Calculated properties

When LaO3Sc (perovskite, Pnma) is measured, the density is 5.786 g/cm³ (from unit-cell volume). r²SCAN predicts that LaO$_3$Sc (R$\bar{3}$c) has a D$_{calc}$ of 5.766 g/cm^3, a mean nearest-neighbour distance of 2.149 angstrom, a cell parameter a of 5.774 angstrom, a cell parameter along the c axis of 13.88 angstrom and an average distance from the Sc site to its 6 nearest neighbors of 2.096 angstrom. As measured, KNbO3 (Pm-3m) has a density of 4.634 g/cm³ (cubic perovskite, calculated from crystal structure) and a = 4.023 Å (cubic). PBE gives KNbO3 (Pm-3m) a D$_{calc}$ of 4.582 g/cm^3, a mean nearest-neighbour distance of 2.180 angstrom, a cell parameter a of 4.026 angstrom and an average distance from the K site to its 12 nearest neighbors of 2.847 angstrom.